Within SCAN, HBiSe2O6 (Cc) is found to have a calculated minimum direct band gap of 4.135 eV.
Within HSE06, NbCrS5 (P2_1/m) (remark: doubtful: it includes the strain energy of another functional's geometry) is found to have an enthalpy of formation of -0.86 eV atom⁻¹.
Within PBEsol, a neutral vacancy on the Co sublattice in Fe5Co2Ni (I4/mmm) (calculated in a cell of 32 atoms) is found to have a mean outward displacement of first-shell atoms from the defect site of -0.087 angstrom and a maximum change in position of a host atom of 0.087 angstrom.
CaMg2Hg3O6 (C2/m) was studied in LDA (remark: doubtful: it includes the strain energy of another functional's geometry), where its energy relative to the composition-weighted average of MgHgO2 and CaHgO2 in their R-3m forms equals 13.43 meV per atom.
A Hg-for-Ga substitution in Cu2Ga2SeTe3 (C2) (1 in every 8 substituted) was studied in r2SCAN, where its calculated widest band gap in the vicinity of the Fermi level equals 0.558 eV and its calculated HOMO-LUMO energy gap ΔE_HL equals 0.000 eV.
A Ti-for-Ta substitution in TaNi9Sb2 (P4/mmm) (1 in every 4 substituted) was studied in SOGGA, where its ΔE_sub equals -0.62 eV.
Within HSE03+SOC, a (010)-oriented surface of AuAsTe (Cm) (film thickness 4.0 Å) (remark: doubtful: it includes the strain energy of another functional's geometry) is found to have a surface energy σ of 0.23 J m-2.
Within HSE12s, Hf6TiN7 (R-3) (remark: doubtful) is found to have a density of states within about 0.4 eV of the Fermi energy of 0.295 states/eV per atom.
Within rev-vdW-DF2, Pt4Se6TeS (Cm) is found to have an enthalpy of formation of -0.38 eV atom⁻¹.
A Pb-for-Tl substitution (site 1 of 2) in CsRbTl2I4 (P2/m) (1 in every 8 substituted) was studied in BEEF-vdW, where its calculated widest band gap in the vicinity of the Fermi level equals 2.231 eV and its calculated HOMO-LUMO energy gap ΔE_HL equals 0.609 eV.
A neutral P vacancy (site 1 of 4) in Ga4BNP4 (Cm) (30-atom cell) was studied in r2SCAN, where its mean outward displacement of first-shell atoms from the defect site equals -0.108 angstrom and its maximum change in position of a host atom equals 0.450 angstrom.
Within r2SCAN, a Mo-for-Zr substitution in Mg3ZrCu4 (R-3m) (1 in every 4 substituted) is found to have a ΔE_sub of 1.62 eV.
Within HSE06, a (001)-oriented surface of YZn3 (Pnma) (film thickness 5.0 Å) is found to have a density of states within about 0.2 eV of the Fermi energy of 0.726 states/eV per atom.
Within HSE06, the (101) surface of Ru2ZnO6 (P42/mnm) (8.1 Å film) (remark: doubtful) is found to have a calculated bandgap of 0.39 eV.
Within HISS, a (110)-oriented surface of Nb3Cr (Fm-3m) (film thickness 9.0 Å) is found to have a calculated bandgap of 0.00 eV.
MoRu2Ni (Imm2) was studied in HSE06, where its density of states within about 0.2 eV of the Fermi energy equals 0.892 states/eV per atom and its Fermi velocity averaged over the Fermi surface equals 4.187 10⁵ m/s.
A Sr-for-Y substitution in Y2ZrRh3 (P-3m1) (1 in every 12 substituted) was studied in r2SCAN, where its a-axis length equals 4.751 angstrom, its c-axis length equals 5.927 angstrom, its mean distance between the dopant and its 14 nearest neighbours equals 3.199 angstrom and its ΔV/V (per-atom volumes) equals 0.644 %.
Ca4YSe5 (I4/mmm) was studied in PBEsol, where its density of states within about 0.2 eV of the Fermi energy equals 0.165 states/eV per atom.
Within optB86b-vdW, a Pb-for-Zr substitution in Hf3Zr3NbN8 (R-3m) (1 in every 6 substituted) is found to have a density of states within about 0.4 eV of the Fermi energy of 0.268 states/eV per atom.
Within r2SCAN, a Ca-for-Ta substitution in L21 TaCo2Al (1 in every 8 substituted) is found to have a ΔE_sub of 2.46 eV.
Within r2SCAN, a neutral vacancy on the O sublattice (site 1 of 2) in SrYO (P-1) (supercell size: 36 atoms, reference: pure elements) is found to have an E_form of 6.73 eV.
Within HSE06, the (100) surface of Cd2OSe (Cmc21) (5.6 Å film) is found to have a calculated minimum direct band gap of 1.751 eV.
Within LDA, a (11-20)-oriented surface of Ba3SrPt3 (R-3) (film thickness 9.3 Å) is found to have a work function φ of 2.65 eV.
Within PBEsol+DMFT, TiTaCo4Pt2 (Pmm2) is found to have a highest long-lived on-site d-electron moment in the paramagnetic (PM) phase of 0.502 μB and a largest instantaneous d-shell magnetic moment of 1.597 μB.